{"formula": "triclinic potassium beryllium oxide (K4BeO3)", "sg": "P-1, triclinic", "xc": "r²SCAN", "energy separation between the two highest valence bands [eV]": 0.01}
{"formula": "orthorhombic calcium indium oxide (Ca3In2O6)", "sg": "Pmc21, orthorhombic", "xc": "r²SCAN", "energy separation between the two highest valence bands [eV]": 0.00}
{"formula": "C24H22K2O12P4", "sg": "P-1", "xc": "r²SCAN+rVV10", "energy separation between the two highest valence bands [eV]": 0.12}
{"formula": "monoclinic C4H9B5La2O15", "sg": "Cc, monoclinic", "xc": "r²SCAN+rVV10", "energy separation between the two highest valence bands [eV]": 0.00}
{"formula": "monoclinic bismuth titanium tantalum oxide (Bi3TiTaO9)", "sg": "P21, monoclinic", "xc": "r²SCAN", "energy separation between the two highest valence bands [eV]": 0.17}
{"formula": "YCuS2", "sg": "P-421m", "xc": "r²SCAN", "energy separation between the two highest valence bands [eV]": 0.00}
{"formula": "alpha-Pb3V2O8", "sg": "C2", "xc": "r²SCAN", "energy separation between the two highest valence bands [eV]": 0.61}
{"formula": "orthorhombic PdCs2I2Cl2", "sg": "Pmm2, orthorhombic", "xc": "r²SCAN+rVV10", "energy separation between the two highest valence bands [eV]": 0.00}
{"formula": "AgBiW2O8", "sg": "C2/m", "xc": "r²SCAN", "energy separation between the two highest valence bands [eV]": 0.02}
{"formula": "monoclinic AuSCl5", "sg": "P21/c, monoclinic", "xc": "r²SCAN+rVV10", "energy separation between the two highest valence bands [eV]": 0.00}
{"formula": "AgGeNbO5", "sg": "C2/c", "xc": "r²SCAN", "energy separation between the two highest valence bands [eV]": 0.06}
{"formula": "Cs2NaIrF6", "sg": "R-3m", "xc": "r²SCAN", "energy separation between the two highest valence bands [eV]": 0.00}
{"formula": "monoclinic HoDyO2Te", "sg": "P21/m, monoclinic", "xc": "r²SCAN", "energy separation between the two highest valence bands [eV]": 0.24}
{"formula": "monoclinic GeSCl", "sg": "Cm, monoclinic", "xc": "r²SCAN+rVV10", "energy separation between the two highest valence bands [eV]": 0.77}
{"formula": "orthorhombic SiO2", "sg": "C2221, orthorhombic", "xc": "r²SCAN", "energy separation between the two highest valence bands [eV]": 0.05}
{"formula": "Ba3InB9O18", "sg": "P63/m", "xc": "r²SCAN", "energy separation between the two highest valence bands [eV]": 0.00}
{"formula": "tetragonal cesium aluminum hydride (Cs5AlH8)", "sg": "I-4, tetragonal", "xc": "r²SCAN+rVV10", "energy separation between the two highest valence bands [eV]": 0.00}
{"formula": "Sr2GaAlS5", "sg": "Cmc21", "xc": "r²SCAN", "energy separation between the two highest valence bands [eV]": 0.00}
{"formula": "orthorhombic C6H3Br3N2", "sg": "Pca21, orthorhombic", "xc": "r²SCAN+rVV10", "energy separation between the two highest valence bands [eV]": 0.00}
{"formula": "monoclinic sodium barium actinium telluride (NaBa2AcTe4)", "sg": "P2/m, monoclinic", "xc": "r²SCAN+rVV10", "energy separation between the two highest valence bands [eV]": 0.00}
{"formula": "trigonal sodium lithium rhodium hydride (Na2LiRhH6)", "sg": "P-3m1, trigonal", "xc": "r²SCAN", "energy separation between the two highest valence bands [eV]": 0.00}
{"formula": "BaSr2ZrO5", "sg": "Immm", "xc": "r²SCAN", "energy separation between the two highest valence bands [eV]": 0.00}
{"formula": "monoclinic C6H8N2OS", "sg": "P21/c, monoclinic", "xc": "r²SCAN+rVV10", "energy separation between the two highest valence bands [eV]": 0.00}
{"formula": "rhombohedral thallium scandium hafnium sulfide (Tl3Sc3HfS8)", "sg": "R-3m, rhombohedral", "xc": "r²SCAN", "energy separation between the two highest valence bands [eV]": 0.62}
{"formula": "triclinic C8H12ClCu", "sg": "P-1, triclinic", "xc": "r²SCAN+rVV10", "energy separation between the two highest valence bands [eV]": 0.00}
{"formula": "half-Heusler FeTaSb", "xc": "r²SCAN", "energy separation between the two highest valence bands [eV]": 0.00}
{"formula": "Rh2O3(II)", "xc": "r²SCAN", "energy separation between the two highest valence bands [eV]": 0.01}
{"formula": "rhombohedral potassium thallium gallium fluoride (K2TlGa3F12)", "sg": "R-3m, rhombohedral", "xc": "r²SCAN", "energy separation between the two highest valence bands [eV]": 1.85}
{"formula": "orthorhombic Cu5PS4Cl2", "sg": "Amm2, orthorhombic", "xc": "r²SCAN", "energy separation between the two highest valence bands [eV]": 0.02}
{"formula": "K3CeY3Se8", "sg": "R-3m", "xc": "r²SCAN+rVV10", "energy separation between the two highest valence bands [eV]": 0.00}
{"formula": "orthorhombic barium calcium fluoride (Ba2CaF6)", "sg": "Immm, orthorhombic", "xc": "r²SCAN", "energy separation between the two highest valence bands [eV]": 0.00}
{"formula": "monoclinic cesium thulium scandium telluride (Cs3TmSc2Te6)", "sg": "C2/m, monoclinic", "xc": "r²SCAN+rVV10", "energy separation between the two highest valence bands [eV]": 0.00}